Simulation summary

Within GGA-PBEsol, cadmium on the silicon site (Cd(Si)) in SiC2N4 (space group No. 224) (1/4 substitution) is found to have an average nearest-neighbor distance at the 4-coordinate dopant site of 2.144 Å and a volume change per atom of -0.341 %.
Sb substituting for Ge in GeSi7 (space group C2/m) (1 in 6) was studied in r²SCAN, where its average nearest-neighbor distance at the 4-coordinate dopant site equals 2.583 Å and its volume change per atom equals 0.803 %.
Selenium on the zinc site (Se(Zn)) (site 1 of 8) in ZnS (space group No. 156) (1/24 substitution) was studied in r²SCAN (remark: doubtful: a label or description may not fit the structure that was computed), where its average nearest-neighbor distance at the 4-coordinate dopant site equals 2.637 Å.
Within r²SCAN, Cd substituting for In in CuInTe2 (space group I-42d) (1 in 8) is found to have an average nearest-neighbor distance at the 4-coordinate dopant site of 2.821 Å and a volume change per atom of -0.410 %.
Within r²SCAN, Br substituting for S (4-fold site) in V4AlS8 (space group F-43m) (1 in 16) is found to have an average nearest-neighbor distance at the 4-coordinate dopant site of 2.699 Å.
Within r²SCAN, phosphorus on the oxygen site (P(O)) in NbO (space group No. 221) (P doping level: 16.7%) is found to have an average nearest-neighbor distance at the 4-coordinate dopant site of 2.338 Å and a volume change per atom of 9.027 %.
Within r²SCAN, gold on the cadmium site (Au(Cd)) in LiCd2GaS4 (space group No. 121) (1/8 substitution) (remark: doubtful: two programs disagree under PBEsol) is found to have an average nearest-neighbor distance at the 4-coordinate dopant site of 2.480 Å.
Within r²SCAN, bromine on the boron site (Br(B)) in CuBC4N4 (space group No. 215) (1/4 substitution) is found to have an average nearest-neighbor distance at the 4-coordinate dopant site of 2.484 Å and a volume change per atom of 13.59 %.
Chlorine on the arsenic site (Cl(As)) in chalcopyrite MgSiAs2 (Cl doping level: 3.12%) was studied in HSE (remark: doubtful: the cell's symmetry or starting geometry may have kept it from a lower structure), where its average nearest-neighbor distance at the 4-coordinate dopant site equals 2.705 Å and its volume change per atom equals 0.950 %.
Within r²SCAN, N substituting for Sb in zinc-blende InSb (space group F-43m) (1 in 16) is found to have an average nearest-neighbor distance at the 4-coordinate dopant site of 2.257 Å.
Carbon on the nitrogen site (C(N)) (next to 3 Al and 1 Mo) in MoAlN2 (space group No. 156) (C doping level: 5.56%) was studied in r²SCAN, where its average nearest-neighbor distance at the 4-coordinate dopant site equals 1.948 Å.
Bismuth on the tin site (Bi(Sn)) in Cu2HgSnTe4 (space group No. 121) (1/4 substitution) was studied in GGA-PBEsol, where its average nearest-neighbor distance at the 4-coordinate dopant site equals 2.961 Å and its volume change per atom equals 0.928 %.